First-principles data

At the GGA-PBE level, ordered Na1.5Li1.5P [#156] shows an E_form of -0.5 eV per atom.
At the rev-vdW-DF2 level, a 2D form of WV2MoO10 (+0.5% in-plane biaxial strain) shows a net spin moment of 0.1 μB/atom.
At the GGA-PBE level, Ti6SeS5 [#187] shows an electronic density of states near the Fermi level (within about 0.4 eV) of 0.570 states/eV per atom.
At the GGA-PBE level, Bi2PbSnO6 [#148] shows a bulk modulus B0 of 61 GPa.
According to revTPSS, 2H-gallium monoarsenide has a calculated Eg of 0.7 eV. Measurements on GaAs (sphalerite, F-43m) find a band gap of 1.43 eV (at Γ).
According to DFT-LDA, Nb2MnSi6 [#21] (biaxially strained by +2% in the (001) plane) has a net spin moment of 0.1 μB/atom.
According to r²SCAN, La2TiFeO6 [#123] (P = 5 GPa) (remark: doubtful) has a maximum local spin moment of 2.557 Bohr magnetons.
According to GGA-PBEsol, rock-salt lead monotelluride (biaxially strained by +2% in the (001) plane) has an energy difference ΔE with respect to the unstrained lattice of 9.958 meV/atom and a direction-averaged in-plane stress σip (positive for tension) of 2.264 GPa.
According to PET-OMat-S (machine-learned potential), ordered W0.375Mo0.625N [#25] (Pmm2 chemical order, 56% hetero-pairs) has an isotropic shear modulus μ (Hill approximation) of 203.8 GPa, an E_VRH of 515.9 GPa, an energy relative to the ordered Pm structure of 0.001 meV/atom, a Poisson's ratio (Voigt–Reuss–Hill average) of 0.266, a speed of sound (longitudinal, polycrystalline) of 7.391 km/s and a polycrystalline transverse sound velocity of 4.175 km/s.
According to DFT-LDA, TaHfN [#157] has an electronic density of states near the Fermi level (within about 0.2 eV) of 0.395 states/eV per atom.
According to MACE-MPA-0 (machine-learned potential), AuGaBi2 [#123] (remark: without LO-TO splitting) has an ω_max(Γ) of 87 1/cm.
At the vdW-DF-cx level, MgGeO2 [#99] shows a me* of 0.82 mₑ.
According to GGA-PBEsol, CoCuGeSi [#26] (-2.4% uniaxial strain parallel to [010]) has a unit cell dimension a of 3.452 Å, a b of 5.593 Å, a unit-cell edge length c of 5.305 Å, a crystallographic density Dx of 7.238 g cm⁻³, a mean NN distance of 2.304 Å and a shortest center-to-vertex distance in the Ge coordination polyhedron of 2.331 Å.
According to PET-OMAD-S (machine-learned potential), GeCSi2O8 [#143] has a V/N of 14 Å³ per atom.
At the GGA-PBEsol level, ScGa2Al2N5 [R3m] shows a direction-averaged hole mass mh (harmonic mean) of 0.698 mₑ.
At the DFT-LDA level, AgCuAl2 [#187] (remark: without LO-TO splitting) shows an ω_max(Γ) of 302 1/cm.